Simulation summary

| Formula | Space group | System | measured | Theory | Remark | Result |
|---|---|---|---|---|---|---|
| NiAs-type ScTe | - | [11-20] axis strained uniaxially by -0.8% | - | MS1 | - | mean density of states in a window of roughly ±0.2 eV centred on EF 0.730 states/eV per atom; strain energy 0.345 meV atom⁻¹; σ (uniaxial, tension positive) -0.476 GPa |
| CdSnS2 | Pmmm | - | - | PET-OMat-S (machine-learned potential) | - | cell volume per atom 23 A^3/atom |
| rhombohedral C2CaF6O6S2 | R-3 | - | - | evGW@r²SCAN | - | calculated band gap 11.3 eV |
| cubic CaFe7O12 | Im-3 | - | - | DFT-r2SCAN | not the ground state | net magnetization 1.3 μB/atom |
| KHBr2 | R-3m | - | - | DFT-HSE06 | - | formation energy from the elements -1.1 eV per atom |
| monoclinic AsHgIn | C2/m | [001] axis strained uniaxially by +1.2% | - | DFT-PBEsol | - | mean density of states in a window of roughly ±0.2 eV centred on EF 0.335 states/eV per atom; σ (uniaxial, tension positive) 0.721 GPa |
| orthorhombic Al3As3InP | Amm2 | under +4.5% shear between [100] and [001] | - | revTPSS | - | calculated band gap 1.0 eV |
| cubic Mg2S4Sn | Fd-3m | - | Mg2S4Sn (orthorhombic, Pnma): band gap 2.05 eV (approximate) | SCAN0 | - | calculated band gap 2.4 eV |
| tetragonal AuCuPS4 | I-4 | - | - | DFT-HSE06 | doubtful: it includes the strain energy of another functional's geometry | formation energy from the elements -0.1 eV per atom |
| monoclinic C6Cl2F4 | P2_1/c | - | - | PET-MAD-S 1.6+D3(BJ) (machine-learned potential) | - | lowest zone-center optical phonon frequency (negative if imaginary) 23.74 cm^-1 |
| triclinic As4MgO8 | P-1 | - | - | DFT-r2SCAN | - | electron band mass 0.96 m₀ |
| monoclinic AuCoIr2Y2 | C2/m | - | - | DFT-r2SCAN | - | formation energy from the elements -0.7 eV per atom |
| monoclinic Ge4Lu3Sc | Cm | - | - | DFT-HSE06 | - | mean density of states in a window of roughly ±0.2 eV centred on EF 0.369 states/eV per atom |
| orthorhombic Pb3S2Se2Sn | Pmm2 | - | - | DFT-PBEsol | - | lowest zone-center optical phonon frequency (negative if imaginary) -92.01 cm^-1 |
| tetragonal CrPPd5 | P4/mmm | - | - | DFT-PBEsol | - | lattice parameter along the a axis 3.872 Å; c 6.755 Å; density ρ 10.09 g/cc; mean nearest-neighbor separation 2.491 Å |
| orthorhombic GaMnSi | Pnma | - | - | MACE-MPA-0 (machine-learned potential) | - | bulk modulus 128 GPa |
| tetragonal SiSn | P4_122 | - | - | PET-MAD-S 1.6 (machine-learned potential) | - | cell volume per atom 27 A^3/atom |
| CdGa4Sb4Se | R3m | -0.8% biaxial strain in the (0001) plane | - | DFT-r2SCAN | - | cell volume per atom 29 A^3/atom |
| LiHg2TlSe4 | I-42m | on the lattice of LiHg2TlS4 | - | DFT-HSE06 | - | calculated band gap 1.1 eV |
| monoclinic HfTe6TiZr | Cm | [010] axis strained uniaxially by -1% | - | rev-vdW-DF2 | - | cell volume per atom 29 A^3/atom |
| tetragonal Au4Cu3Hg | I4/mmm | at the lattice parameters of Au4Cu3Zn | - | DFT-r2SCAN | - | calculated band gap 0.0 eV |
| hexagonal CrP2 | P6_3/mmc | - | - | B3LYP | - | calculated band gap 1.2 eV |
| triclinic C4H8N2O2Se | P-1 | [010] axis strained uniaxially by +3% | - | r²SCAN+rVV10 | doubtful | electron band mass 3.85 m₀ |
| ilmenite-type CdO3Sn | - | - | - | SOGGA11 | - | cell volume per atom 14 A^3/atom |